Relaxed structures from a DFT study of interstitial F at the Si core of the basal 30° Shockley partial in SiC (P63mc)

They can include metastable forms and reference structures, such as a clean host or a free molecule. Learned potentials proposed many of the starting structures, and made any amorphous part.

The defect in the perfect supercell (C448FSi448, net moment 1 μB), relaxed in r2SCAN:
897
Lattice="18.6574 -20.1532 -1.5388 18.6574 20.1532 1.5388 0 0 12.3107" pbc="T T T"
F 18.245 -19.276 -0.818
Si 17.77 -17.486 -0.001
Si 15.977 -15.064 0.009
Si 21.347 -15.067 0.011
C 15.98 -13.186 -0.001
C 21.333 -13.189 0.009
Si 14.209 -12.575 -0.002
Si 19.548 -12.575 -0.003
Si 24.878 -12.592 0
C 14.211 -10.684 -0.001
C 19.549 -10.681 -0.002
C 24.878 -10.697 -0.001
Si 10.662 -10.076 0
Si 15.992 -10.065 -0.002
Si 21.326 -10.065 0
Si 26.655 -10.076 -0.001
C 10.662 -8.187 0
C 15.993 -8.177 -0.001
C 21.326 -8.177 -0.001
C 26.656 -8.188 -0.001
Si 7.112 -7.564 0
Si 12.439 -7.553 0
Si 23.103 -7.551 -0.001
Si 28.432 -7.56 -0.001
Si 17.77 -7.548 -0.001
C 7.113 -5.669 0
C 12.439 -5.659 0
C 17.77 -5.654 -0.001
C 23.103 -5.657 -0.001
C 28.433 -5.665 -0.001
Si 5.337 -5.051 0.002
Si 31.985 -5.051 -0.001
Si 10.663 -5.038 0
Si 15.993 -5.034 -0.001
Si 21.326 -5.033 -0.001
Si 26.657 -5.038 -0.001
C 5.336 -3.16 0.002
C 31.985 -3.16 -0.001
C 10.662 -3.15 0
C 15.993 -3.146 0
C 21.326 -3.146 -0.001
C 26.657 -3.15 -0.001
Si 3.56 -2.54 0.006
Si 8.886 -2.52 0.001
Si 14.216 -2.517 0
Si 19.548 -2.516 -0.001
Si 24.88 -2.518 -0.001
Si 30.209 -2.522 -0.002
C 35.444 -0.809 -0.024
C 3.558 -0.64 0.004
C 8.884 -0.626 0.001
C 14.216 -0.624 0
C 19.549 -0.623 -0.001
C 24.881 -0.624 -0.001
C 30.212 -0.627 -0.002
Si 5.333 -0.003 0.002
Si 10.662 -0.002 0
Si 15.993 -0.001 0
Si 21.326 -0.001 -0.001
C 17.74 -15.615 0.051
C 18.664 -18.247 1.519
Si 20.431 -17.619 1.532
C 15.099 -15.729 1.538
C 20.436 -15.717 1.532
C 13.326 -13.219 1.537
C 18.667 -13.185 1.549
C 23.992 -13.221 1.539
Si 16.882 -12.575 1.538
Si 22.218 -12.575 1.544
C 11.55 -10.698 1.539
C 16.882 -10.683 1.539
C 22.216 -10.683 1.542
Si 13.326 -10.069 1.539
Si 18.661 -10.063 1.538
Si 23.992 -10.069 1.539
C 7.999 -8.192 1.539
C 13.327 -8.181 1.539
C 18.659 -8.176 1.538
C 23.992 -8.181 1.538
C 29.32 -8.193 1.538
Si 9.775 -7.558 1.539
Si 15.104 -7.55 1.538
Si 25.768 -7.555 1.538
Si 20.437 -7.548 1.538
C 9.775 -5.663 1.539
C 15.104 -5.656 1.538
C 20.436 -5.654 1.538
C 25.768 -5.66 1.538
C 31.097 -5.671 1.539
Si 7.999 -5.042 1.54
Si 13.327 -5.036 1.539
Si 18.659 -5.033 1.538
Si 23.992 -5.035 1.538
Si 29.321 -5.042 1.538
C 7.998 -3.153 1.54
C 29.322 -3.153 1.538
C 13.327 -3.148 1.539
C 18.66 -3.145 1.538
C 23.992 -3.148 1.537
Si 6.223 -2.524 1.541
Si 11.55 -2.519 1.539
Si 16.882 -2.516 1.538
Si 22.215 -2.517 1.538
Si 27.545 -2.52 1.537
Si 32.868 -2.532 1.542
C 6.22 -0.628 1.541
C 11.55 -0.625 1.539
C 16.882 -0.623 1.538
C 22.215 -0.623 1.538
C 27.547 -0.625 1.537
C 32.872 -0.631 1.54
Si 2.666 -0.03 1.538
Si 7.997 -0.002 1.54
Si 13.327 -0.001 1.539
Si 18.66 -0.001 1.538
Si 23.992 -0.001 1.538
Si 29.324 -0.002 1.537
Si 34.651 -0.017 1.524
C 2.649 1.879 1.527
C 7.996 1.887 1.539
C 13.327 1.886 1.538
C 18.66 1.887 1.538
C 23.992 1.887 1.538
C 29.325 1.887 1.536
C 34.666 1.906 1.524
Si 4.438 2.516 1.54
Si 9.773 2.518 1.539
Si 15.104 2.516 1.538
Si 20.437 2.516 1.538
Si 25.769 2.518 1.537
Si 31.102 2.52 1.534
C 4.451 4.416 1.544
C 9.774 4.412 1.538
C 15.104 4.41 1.538
C 20.437 4.41 1.538
C 25.769 4.412 1.537
C 31.099 4.416 1.536
Si 7.998 5.038 1.539
Si 13.327 5.033 1.538
Si 18.66 5.031 1.538
Si 23.992 5.034 1.538
Si 29.322 5.038 1.537
C 7.997 6.927 1.538
C 13.327 6.921 1.538
C 18.66 6.919 1.539
C 23.991 6.922 1.538
C 29.32 6.928 1.538
Si 16.882 7.547 1.539
Si 22.215 7.549 1.538
Si 11.55 7.552 1.538
Si 27.544 7.556 1.538
C 11.55 9.446 1.538
C 16.882 9.441 1.539
C 22.215 9.443 1.539
C 27.543 9.451 1.538
Si 13.326 10.066 1.538
Si 18.66 10.06 1.539
Si 23.992 10.066 1.538
C 18.66 11.947 1.54
C 13.325 11.953 1.538
C 23.993 11.953 1.538
Si 15.102 12.575 1.539
Si 20.438 12.575 1.539
C 15.102 14.466 1.538
C 20.439 14.468 1.541
Si 18.659 15.077 1.541
C 18.654 16.978 1.549
Si 16.81 17.509 1.531
Si 18.659 -15.063 1.555
C 0.958 -0.809 1.613
Si 18.618 19.606 1.611
Si 17.781 -17.626 3.065
C 17.774 -15.727 3.079
Si 15.995 -15.108 3.074
Si 21.325 -15.104 3.075
C 15.995 -13.217 3.075
C 21.328 -13.213 3.078
Si 14.217 -12.59 3.076
Si 19.553 -12.571 3.081
Si 24.881 -12.592 3.077
C 14.217 -10.694 3.076
C 19.552 -10.68 3.08
C 24.88 -10.697 3.077
Si 10.663 -10.076 3.078
Si 15.993 -10.067 3.077
Si 21.328 -10.062 3.079
Si 26.656 -10.076 3.077
C 10.663 -8.188 3.078
C 15.993 -8.179 3.077
C 21.326 -8.176 3.078
C 26.656 -8.188 3.077
Si 7.111 -7.563 3.079
Si 12.439 -7.554 3.078
Si 23.103 -7.55 3.077
Si 28.432 -7.559 3.077
Si 17.77 -7.547 3.076
C 7.112 -5.668 3.08
C 12.439 -5.66 3.078
C 17.77 -5.654 3.077
C 23.103 -5.657 3.076
C 28.433 -5.665 3.077
Si 5.337 -5.05 3.08
Si 10.663 -5.039 3.078
Si 15.993 -5.034 3.077
Si 21.325 -5.033 3.076
Si 26.656 -5.038 3.076
Si 31.983 -5.049 3.079
C 5.338 -3.159 3.082
C 10.662 -3.15 3.078
C 31.983 -3.159 3.08
C 15.993 -3.146 3.077
C 21.326 -3.146 3.076
C 26.657 -3.15 3.076
Si 3.564 -2.534 3.084
Si 8.886 -2.521 3.079
Si 14.216 -2.517 3.078
Si 19.548 -2.516 3.077
Si 24.88 -2.518 3.076
Si 30.208 -2.522 3.078
C 3.56 -0.633 3.081
C 8.884 -0.626 3.079
C 14.216 -0.624 3.078
C 19.549 -0.623 3.077
C 24.881 -0.624 3.076
C 30.21 -0.627 3.077
C 35.548 -0.641 3.063
Si 0.014 -0.017 3.074
Si 5.333 -0.003 3.081
Si 10.661 -0.002 3.078
Si 15.993 -0.001 3.077
Si 21.326 -0.001 3.077
Si 26.658 -0.001 3.076
Si 31.987 -0.001 3.076
C 5.33 1.886 3.077
C 10.661 1.886 3.078
C 15.993 1.886 3.077
C 21.326 1.887 3.077
C 26.658 1.887 3.076
C 31.99 1.888 3.073
Si 7.107 2.519 3.077
Si 12.438 2.517 3.077
Si 17.771 2.516 3.077
Si 23.103 2.517 3.076
Si 28.436 2.518 3.075
Si 33.767 2.526 3.063
C 7.112 4.414 3.079
C 12.439 4.411 3.077
C 17.771 4.409 3.077
C 23.103 4.411 3.077
C 28.434 4.413 3.075
Si 5.337 5.041 3.08
Si 10.662 5.035 3.077
Si 15.993 5.031 3.077
Si 21.326 5.032 3.077
Si 26.657 5.035 3.076
Si 31.983 5.043 3.077
C 10.662 6.923 3.077
C 15.993 6.919 3.077
C 21.326 6.92 3.077
C 26.656 6.924 3.077
Si 14.216 7.549 3.077
Si 19.549 7.547 3.078
Si 8.886 7.556 3.077
Si 24.88 7.552 3.077
Si 30.208 7.56 3.077
C 14.215 9.443 3.077
C 19.549 9.441 3.078
C 24.879 9.446 3.078
C 8.886 9.451 3.077
Si 10.662 10.072 3.077
Si 15.993 10.062 3.078
Si 21.326 10.063 3.078
Si 26.656 10.072 3.078
C 15.992 11.948 3.079
C 21.328 11.95 3.079
Si 12.439 12.587 3.078
Si 17.77 12.572 3.08
Si 23.109 12.576 3.079
C 17.769 14.465 3.083
C 23.116 14.464 3.08
Si 15.983 15.072 3.089
Si 21.344 15.069 3.082
C 15.975 16.946 3.096
C 21.359 16.938 3.085
Si 19.59 17.509 3.138
C 18.662 -18.264 4.609
Si 20.437 -17.629 4.612
C 15.107 -15.736 4.613
C 20.438 -15.732 4.614
Si 18.661 -15.104 4.612
C 13.329 -13.224 4.615
C 18.663 -13.212 4.614
C 23.992 -13.222 4.615
Si 16.884 -12.586 4.615
Si 22.216 -12.586 4.615
C 11.552 -10.699 4.616
C 16.884 -10.69 4.615
C 22.216 -10.691 4.615
Si 13.328 -10.073 4.615
Si 18.66 -10.061 4.615
Si 23.992 -10.071 4.615
C 7.998 -8.191 4.618
C 13.328 -8.184 4.616
C 18.658 -8.175 4.615
C 23.991 -8.183 4.615
C 29.32 -8.192 4.616
Si 9.775 -7.558 4.617
Si 15.104 -7.55 4.616
Si 25.768 -7.555 4.615
Si 20.436 -7.547 4.615
C 9.775 -5.663 4.617
C 15.104 -5.657 4.616
C 20.436 -5.654 4.615
C 25.768 -5.661 4.615
C 31.095 -5.67 4.617
Si 7.999 -5.041 4.618
Si 13.327 -5.035 4.616
Si 18.659 -5.033 4.616
Si 23.991 -5.035 4.615
Si 29.319 -5.042 4.616
C 7.998 -3.153 4.619
C 29.32 -3.153 4.616
C 13.327 -3.148 4.617
C 18.659 -3.145 4.616
C 23.991 -3.147 4.615
Si 6.223 -2.523 4.62
Si 11.55 -2.519 4.617
Si 16.882 -2.516 4.616
Si 22.214 -2.517 4.615
Si 27.544 -2.519 4.615
Si 32.875 -2.525 4.615
C 0.888 -0.631 4.626
C 6.22 -0.627 4.62
C 11.55 -0.625 4.617
C 16.882 -0.623 4.616
C 22.215 -0.623 4.615
C 27.546 -0.625 4.615
C 32.879 -0.628 4.612
Si 2.665 -0.001 4.617
Si 7.996 -0.002 4.618
Si 13.327 -0.001 4.617
Si 18.66 -0.001 4.616
Si 23.992 -0.001 4.615
Si 29.322 -0.001 4.614
Si 34.658 -0.002 4.605
C 2.667 1.89 4.61
C 7.996 1.887 4.616
C 13.327 1.886 4.616
C 18.66 1.887 4.616
C 23.992 1.887 4.615
C 29.324 1.887 4.614
C 34.658 1.89 4.606
Si 4.442 2.521 4.615
Si 9.773 2.518 4.616
Si 15.105 2.516 4.616
Si 20.437 2.516 4.616
Si 25.769 2.518 4.615
Si 31.101 2.52 4.612
C 4.444 4.417 4.616
C 9.775 4.412 4.617
C 15.105 4.41 4.616
C 20.437 4.41 4.616
C 25.768 4.412 4.615
C 31.096 4.415 4.615
Si 7.999 5.038 4.617
Si 13.328 5.033 4.616
Si 18.66 5.031 4.616
Si 23.991 5.034 4.615
Si 29.321 5.038 4.615
C 7.999 6.927 4.616
C 13.328 6.92 4.616
C 18.66 6.918 4.617
C 23.991 6.922 4.616
C 29.32 6.927 4.616
Si 16.882 7.547 4.617
Si 22.214 7.549 4.617
Si 11.551 7.553 4.616
Si 27.544 7.556 4.616
C 11.55 9.447 4.616
C 16.882 9.44 4.617
C 22.215 9.443 4.618
C 27.544 9.451 4.617
Si 13.326 10.066 4.616
Si 18.659 10.061 4.618
Si 23.992 10.067 4.618
C 18.659 11.948 4.62
C 13.325 11.953 4.617
C 23.993 11.954 4.62
Si 15.102 12.575 4.621
Si 20.438 12.575 4.62
C 15.099 14.465 4.626
C 20.439 14.466 4.621
Si 18.654 15.072 4.632
C 18.652 16.946 4.645
Si 16.883 17.609 4.614
Si 17.775 -17.627 6.142
C 17.774 -15.73 6.144
Si 19.553 -12.572 6.148
Si 33.768 2.52 6.147
Si 15.994 -15.11 6.152
Si 21.325 -15.104 6.154
C 15.995 -13.219 6.154
C 21.328 -13.214 6.152
Si 14.217 -12.591 6.154
Si 24.881 -12.591 6.153
C 14.217 -10.695 6.154
C 19.552 -10.681 6.151
C 24.88 -10.697 6.154
Si 10.663 -10.077 6.154
Si 15.994 -10.067 6.153
Si 21.328 -10.062 6.152
Si 26.656 -10.076 6.154
C 10.663 -8.188 6.155
C 15.993 -8.179 6.154
C 21.326 -8.176 6.153
C 26.656 -8.188 6.154
Si 7.11 -7.561 6.156
Si 12.439 -7.554 6.154
Si 23.103 -7.55 6.154
Si 28.431 -7.56 6.154
Si 17.77 -7.547 6.154
C 7.109 -5.665 6.156
C 12.439 -5.659 6.155
C 17.77 -5.654 6.154
C 23.103 -5.657 6.154
C 28.431 -5.665 6.154
Si 5.332 -5.043 6.157
Si 10.663 -5.038 6.156
Si 15.993 -5.034 6.155
Si 21.325 -5.033 6.154
Si 26.655 -5.038 6.154
Si 31.984 -5.046 6.154
C 5.331 -3.154 6.158
C 26.656 -3.15 6.154
C 31.986 -3.156 6.153
C 10.662 -3.15 6.156
C 15.993 -3.146 6.155
C 21.326 -3.146 6.154
Si 3.554 -2.522 6.159
Si 8.886 -2.52 6.157
Si 14.216 -2.517 6.155
Si 19.548 -2.516 6.154
Si 24.88 -2.518 6.154
Si 30.209 -2.522 6.153
C 3.551 -0.625 6.161
C 8.884 -0.625 6.157
C 14.216 -0.624 6.155
C 19.549 -0.623 6.155
C 24.88 -0.624 6.154
C 30.212 -0.627 6.152
C 35.54 -0.629 6.15
Si 0 0 6.161
Si 5.329 -0.001 6.158
Si 10.661 -0.002 6.156
Si 15.993 -0.001 6.155
Si 21.326 -0.001 6.154
Si 26.657 -0.001 6.154
Si 31.989 -0.002 6.151
C 5.331 1.889 6.155
C 10.662 1.886 6.155
C 15.993 1.886 6.155
C 21.326 1.887 6.154
C 26.658 1.887 6.154
C 31.99 1.887 6.151
Si 7.108 2.519 6.155
Si 12.439 2.517 6.155
Si 17.771 2.516 6.155
Si 23.103 2.517 6.154
Si 28.435 2.518 6.153
C 7.109 4.414 6.155
C 12.44 4.41 6.155
C 17.771 4.409 6.155
C 23.103 4.411 6.154
C 28.432 4.413 6.153
Si 5.332 5.042 6.154
Si 10.663 5.035 6.155
Si 15.993 5.031 6.155
Si 21.326 5.032 6.155
Si 26.656 5.035 6.154
Si 31.987 5.04 6.152
C 10.663 6.923 6.155
C 15.993 6.919 6.155
C 21.326 6.92 6.155
C 26.656 6.924 6.155
Si 14.216 7.549 6.155
Si 19.549 7.548 6.156
Si 8.887 7.557 6.154
Si 24.88 7.552 6.155
Si 30.21 7.559 6.154
C 14.216 9.443 6.155
C 19.549 9.441 6.156
C 24.88 9.446 6.157
C 8.887 9.451 6.154
Si 10.663 10.072 6.155
Si 15.993 10.061 6.156
Si 21.326 10.065 6.157
Si 26.656 10.073 6.156
C 15.992 11.947 6.158
C 21.326 11.952 6.159
Si 12.438 12.588 6.155
Si 17.768 12.574 6.161
Si 23.103 12.586 6.157
C 17.765 14.464 6.167
C 23.102 14.482 6.157
Si 15.991 15.098 6.158
Si 21.325 15.102 6.158
C 15.993 16.99 6.155
C 21.325 16.993 6.159
Si 19.547 17.621 6.165
C 18.658 -18.255 7.688
Si 20.435 -17.617 7.694
C 15.099 -15.737 7.689
C 20.434 -15.718 7.698
Si 18.658 -15.067 7.669
C 13.327 -13.222 7.692
C 18.666 -13.189 7.681
C 23.992 -13.22 7.691
Si 16.882 -12.576 7.69
Si 22.218 -12.575 7.686
C 11.551 -10.698 7.693
C 16.882 -10.684 7.691
C 22.216 -10.684 7.689
Si 13.327 -10.07 7.692
Si 18.66 -10.063 7.691
Si 23.992 -10.069 7.692
C 7.998 -8.191 7.694
C 13.327 -8.182 7.692
C 18.659 -8.176 7.692
C 23.992 -8.181 7.693
C 29.319 -8.193 7.693
Si 9.775 -7.557 7.694
Si 15.104 -7.55 7.693
Si 25.768 -7.555 7.693
Si 20.437 -7.548 7.693
C 9.774 -5.662 7.694
C 15.104 -5.656 7.693
C 20.436 -5.654 7.693
C 25.768 -5.66 7.693
C 31.094 -5.67 7.692
Si 7.997 -5.04 7.695
Si 13.328 -5.036 7.694
Si 18.659 -5.033 7.693
Si 23.991 -5.035 7.693
Si 29.319 -5.042 7.692
C 7.996 -3.151 7.695
C 29.32 -3.153 7.691
C 13.327 -3.148 7.694
C 18.66 -3.145 7.693
C 23.991 -3.148 7.693
Si 6.219 -2.521 7.696
Si 11.551 -2.519 7.695
Si 16.882 -2.516 7.694
Si 22.214 -2.517 7.693
Si 27.544 -2.52 7.692
Si 32.872 -2.525 7.691
C 0.883 -0.624 7.712
C 6.215 -0.626 7.698
C 11.55 -0.624 7.695
C 16.882 -0.623 7.694
C 22.215 -0.623 7.693
C 27.546 -0.625 7.692
C 32.875 -0.629 7.691
Si 2.661 0.004 7.702
Si 7.994 -0.001 7.696
Si 13.327 -0.001 7.694
Si 18.66 -0.001 7.694
Si 23.992 -0.001 7.693
Si 29.323 -0.002 7.691
Si 34.65 -0.003 7.688
C 2.665 1.894 7.695
C 7.997 1.887 7.693
C 13.327 1.886 7.694
C 18.66 1.887 7.694
C 23.992 1.887 7.693
C 29.324 1.887 7.692
C 34.655 1.888 7.69
Si 4.443 2.523 7.693
Si 9.774 2.518 7.693
Si 15.105 2.516 7.694
Si 20.437 2.516 7.693
Si 25.769 2.517 7.693
Si 31.102 2.519 7.691
C 4.444 4.419 7.693
C 9.775 4.412 7.693
C 15.105 4.41 7.694
C 20.437 4.41 7.694
C 25.768 4.412 7.693
C 31.096 4.414 7.69
Si 7.999 5.038 7.692
Si 13.328 5.033 7.694
Si 18.66 5.031 7.694
Si 23.991 5.034 7.693
Si 29.321 5.037 7.691
C 7.999 6.927 7.693
C 13.328 6.92 7.694
C 18.66 6.918 7.694
C 23.991 6.922 7.694
C 29.321 6.926 7.692
Si 16.883 7.547 7.694
Si 11.551 7.553 7.694
Si 22.215 7.55 7.694
Si 27.544 7.556 7.693
C 11.551 9.447 7.694
C 16.883 9.44 7.694
C 22.215 9.444 7.695
C 27.544 9.451 7.694
Si 13.327 10.068 7.694
Si 18.66 10.062 7.695
Si 23.991 10.07 7.695
C 18.661 11.95 7.697
C 13.327 11.956 7.694
C 23.991 11.959 7.696
Si 15.103 12.583 7.694
Si 20.436 12.584 7.696
C 15.102 14.478 7.694
C 20.435 14.48 7.697
Si 18.658 15.101 7.699
C 18.657 16.993 7.702
Si 16.881 17.627 7.692
Si 17.747 -17.518 9.163
C 17.734 -15.631 9.17
Si 15.972 -15.068 9.217
Si 21.347 -15.068 9.221
C 15.981 -13.19 9.23
C 21.333 -13.19 9.221
Si 14.209 -12.576 9.232
Si 19.548 -12.575 9.231
Si 24.878 -12.592 9.231
C 14.211 -10.685 9.232
C 19.549 -10.681 9.23
C 24.878 -10.697 9.232
Si 10.662 -10.076 9.232
Si 15.992 -10.065 9.232
Si 21.326 -10.064 9.23
Si 26.655 -10.076 9.232
C 10.663 -8.187 9.232
C 15.992 -8.177 9.232
C 21.326 -8.177 9.231
C 26.656 -8.188 9.232
Si 7.11 -7.561 9.233
Si 12.439 -7.553 9.232
Si 23.103 -7.551 9.232
Si 28.432 -7.56 9.232
Si 17.77 -7.548 9.232
C 7.109 -5.665 9.234
C 12.439 -5.659 9.232
C 17.77 -5.654 9.232
C 23.103 -5.657 9.232
C 28.432 -5.665 9.232
Si 31.982 -5.05 9.229
Si 5.333 -5.044 9.234
Si 10.662 -5.038 9.233
Si 15.993 -5.034 9.232
Si 21.326 -5.033 9.232
Si 26.656 -5.038 9.232
C 5.33 -3.153 9.236
C 31.981 -3.16 9.227
C 10.662 -3.15 9.233
C 15.993 -3.146 9.232
C 21.326 -3.146 9.232
C 26.657 -3.15 9.232
Si 3.555 -2.522 9.235
Si 8.885 -2.52 9.234
Si 14.216 -2.517 9.233
Si 19.548 -2.516 9.232
Si 24.88 -2.518 9.232
Si 30.207 -2.523 9.229
C 3.543 -0.623 9.247
C 8.884 -0.625 9.234
C 14.216 -0.624 9.233
C 19.549 -0.623 9.232
C 24.881 -0.624 9.232
C 30.209 -0.628 9.23
C 35.536 -0.641 9.229
Si 5.327 0 9.238
Si 10.661 -0.001 9.233
Si 15.993 -0.001 9.233
Si 21.326 -0.001 9.232
Si 26.658 -0.001 9.231
Si 31.985 -0.004 9.229
Si 37.299 0.006 9.249
C 5.334 1.888 9.23
C 10.661 1.887 9.233
C 15.993 1.886 9.233
C 21.326 1.887 9.232
C 26.658 1.887 9.231
C 31.989 1.885 9.231
Si 7.11 2.52 9.231
Si 12.439 2.517 9.233
Si 17.771 2.516 9.232
Si 23.103 2.517 9.232
Si 28.435 2.518 9.231
Si 33.766 2.516 9.234
C 7.112 4.415 9.23
C 12.439 4.411 9.233
C 17.77 4.409 9.233
C 23.103 4.41 9.232
C 28.434 4.413 9.231
Si 5.338 5.044 9.228
Si 10.662 5.035 9.232
Si 15.993 5.032 9.233
Si 21.326 5.032 9.232
Si 26.657 5.035 9.232
Si 31.983 5.04 9.229
C 10.662 6.923 9.232
C 15.993 6.919 9.233
C 21.326 6.92 9.233
C 26.656 6.924 9.232
Si 14.216 7.55 9.233
Si 19.549 7.548 9.233
Si 8.886 7.556 9.232
Si 24.88 7.553 9.232
Si 30.208 7.559 9.231
C 14.216 9.443 9.232
C 19.549 9.441 9.234
C 24.88 9.448 9.233
C 8.886 9.451 9.232
Si 10.662 10.072 9.232
Si 15.994 10.062 9.232
Si 21.326 10.066 9.233
Si 26.656 10.073 9.233
C 15.994 11.949 9.231
C 21.326 11.955 9.234
Si 12.438 12.588 9.232
Si 17.77 12.58 9.233
Si 23.102 12.589 9.234
C 17.768 14.475 9.234
C 23.101 14.485 9.235
Si 15.99 15.099 9.231
Si 21.324 15.107 9.235
C 15.991 16.99 9.229
C 21.322 16.998 9.237
Si 19.545 17.63 9.236
C 18.704 -17.507 10.692
Si 20.507 -17.518 10.757
C 15.112 -15.718 10.767
C 20.509 -15.631 10.772
Si 18.662 -15.12 10.766
C 13.325 -13.217 10.77
C 18.661 -13.206 10.767
C 23.99 -13.221 10.771
Si 16.884 -12.576 10.77
Si 22.215 -12.577 10.77
C 11.549 -10.697 10.771
C 16.882 -10.682 10.77
C 22.215 -10.685 10.77
Si 13.324 -10.066 10.771
Si 18.66 -10.062 10.77
Si 23.991 -10.07 10.771
C 7.999 -8.191 10.771
C 13.326 -8.179 10.771
C 18.659 -8.175 10.771
C 23.992 -8.182 10.771
C 29.32 -8.193 10.771
Si 9.775 -7.558 10.771
Si 25.768 -7.555 10.771
Si 15.104 -7.549 10.771
Si 20.437 -7.548 10.771
C 9.775 -5.663 10.772
C 15.104 -5.656 10.771
C 20.437 -5.655 10.771
C 25.768 -5.66 10.771
C 31.097 -5.671 10.77
Si 7.999 -5.041 10.772
Si 13.327 -5.036 10.771
Si 18.659 -5.033 10.771
Si 23.991 -5.035 10.771
Si 29.321 -5.042 10.771
C 7.997 -3.152 10.773
C 29.321 -3.153 10.77
C 13.327 -3.148 10.772
C 18.66 -3.146 10.771
C 23.992 -3.148 10.771
Si 6.221 -2.523 10.774
Si 11.55 -2.519 10.772
Si 16.882 -2.517 10.771
Si 22.215 -2.517 10.771
Si 27.545 -2.52 10.77
Si 32.867 -2.535 10.765
C 0.878 -0.65 10.792
C 6.219 -0.627 10.774
C 11.55 -0.624 10.772
C 16.882 -0.623 10.771
C 22.215 -0.623 10.771
C 27.546 -0.625 10.77
C 32.872 -0.634 10.764
Si 2.661 0.006 10.796
Si 7.996 -0.001 10.773
Si 13.327 -0.001 10.772
Si 18.66 -0.001 10.771
Si 23.992 -0.001 10.771
Si 29.323 -0.002 10.77
Si 34.654 -0.03 10.769
C 2.671 1.898 10.771
C 7.996 1.887 10.772
C 13.327 1.886 10.772
C 18.66 1.887 10.771
C 23.992 1.887 10.771
C 29.324 1.887 10.769
C 34.671 1.879 10.779
Si 4.45 2.525 10.765
Si 9.773 2.518 10.772
Si 15.104 2.516 10.771
Si 20.437 2.516 10.771
Si 25.769 2.517 10.77
Si 31.101 2.519 10.77
C 4.453 4.422 10.764
C 9.774 4.412 10.771
C 15.104 4.41 10.771
C 20.437 4.41 10.771
C 25.768 4.412 10.77
C 31.099 4.416 10.77
Si 7.998 5.038 10.771
Si 13.327 5.033 10.771
Si 18.66 5.031 10.771
Si 23.992 5.034 10.771
Si 29.322 5.038 10.77
C 7.997 6.927 10.771
C 13.327 6.921 10.771
C 18.66 6.919 10.772
C 23.991 6.922 10.771
C 29.32 6.927 10.77
Si 16.882 7.548 10.771
Si 11.55 7.552 10.771
Si 22.215 7.55 10.771
Si 27.544 7.556 10.771
C 11.55 9.446 10.771
C 16.883 9.441 10.771
C 22.215 9.444 10.772
C 27.544 9.451 10.771
Si 13.326 10.066 10.771
Si 18.66 10.062 10.771
Si 23.991 10.069 10.771
C 13.325 11.953 10.77
C 18.66 11.95 10.772
C 23.991 11.958 10.772
Si 15.101 12.575 10.766
Si 20.437 12.582 10.772
C 15.097 14.462 10.76
C 20.436 14.477 10.773
Si 18.657 15.091 10.771
C 18.655 16.981 10.77
Si 16.876 17.612 10.769
Si 26.658 -0.001 12.309
Si 31.99 -0.003 12.307
C 5.33 1.888 12.309
C 10.661 1.887 12.311
C 15.993 1.886 12.31
C 21.326 1.887 12.31
C 26.658 1.887 12.309
C 31.993 1.889 12.305
Si 7.108 2.519 12.311
Si 12.438 2.517 12.31
Si 17.771 2.516 12.31
Si 23.103 2.517 12.309
Si 28.435 2.518 12.308
Si 33.772 2.533 12.309
C 7.11 4.414 12.31
C 12.439 4.411 12.31
C 17.771 4.409 12.31
C 23.103 4.411 12.31
C 28.434 4.413 12.309
Si 5.333 5.042 12.31
Si 10.662 5.035 12.31
Si 15.993 5.032 12.31
Si 21.326 5.032 12.31
Si 26.657 5.036 12.309
Si 31.988 5.046 12.308
C 10.662 6.923 12.31
C 15.993 6.919 12.31
C 21.326 6.92 12.31
C 26.656 6.924 12.31
Si 14.216 7.549 12.31
Si 19.549 7.548 12.31
Si 8.885 7.556 12.31
Si 24.88 7.552 12.31
Si 30.207 7.561 12.309
C 14.215 9.443 12.31
C 19.549 9.441 12.311
C 24.88 9.446 12.31
C 8.885 9.451 12.31
Si 10.662 10.072 12.31
Si 15.993 10.062 12.31
Si 21.326 10.064 12.31
Si 26.656 10.073 12.31
C 15.992 11.949 12.309
C 21.326 11.952 12.31
Si 12.439 12.587 12.31
Si 17.77 12.574 12.31
Si 23.104 12.584 12.311
C 17.769 14.467 12.31
C 23.105 14.479 12.312
Si 15.982 15.068 12.296
Si 21.328 15.092 12.312
C 15.972 16.938 12.283
C 21.33 16.982 12.313
Si 19.558 17.579 12.293
